Simulation summary

Task: estimate the r²SCAN+rVV10 result for a surface Hf atom (bonded to 6 O, and to Cl of the adsorbate; 1.4 Å below the adsorbate-free surface's top heavy atom) beside intact adsorbed SiMe3Cl on clean (-111) face of HfO2 in the monoclinic phase (coverage 0.76 per nm²) (remark: at best metastable, as a reacted form is lower).
Answer: shortest bond length Hf-O 2.05 Å, longest bond length Hf-O 2.15 Å and bond length Hf-Cl (to the adsorbate) 2.95 Å